First-principles data

Formula  Space group  System  Method  Result
Ca2PO3N  Pnma  (001) surface, ending in Ca over 2 O  r2SCAN  outward relaxation of surface Ca atoms relative to the slab center -0.19 Å
NH<sub>4</sub>In(HPO<sub>3</sub>)<sub>2</sub>(10-10) slab  P6<sub>3</sub>mc, No. 186  outermost layer a half layer of H<sub>2</sub>P<sub>2</sub>, subsurface O  r2SCAN+rVV10  outward relaxation of surface H atoms relative to the slab center -0.66 Å; outward relaxation of surface P atoms relative to the slab center 0.22 Å
B1 PbTe(210) slab  -  outermost layer PbTe, subsurface PbTe  r2SCAN+rVV10  outward relaxation of surface Te atoms relative to the slab center 0.01 Å; outward relaxation of surface Pb atoms relative to the slab center -0.24 Å
Zr<sub>5</sub>In<sub>2</sub>C<sub>3</sub>(01-12) slab  R-3m, No. 166  outermost layer In, subsurface Zr, Zr, C and ZrC  r2SCAN  outward relaxation of surface In atoms relative to the slab center -0.19 Å